wurtzite GaN (space group P6_3mc), Re(Ga) defect, overall spin moment 1 μB when the defect charge is +1, 0 μB when it is 0; DFT (r2SCAN) (remark: one charge would lose its carrier to a band; this method missed its lab check); transition level above valence band (+1/0): 2.38 eV; transition level below conduction band (+1/0): -0.02 eV
2H-WSe2, Ge(W) defect; DD-RSH-CAM; transition level above valence band (-1/-2): 0.89 eV; transition level below conduction band (-1/-2): 0.62 eV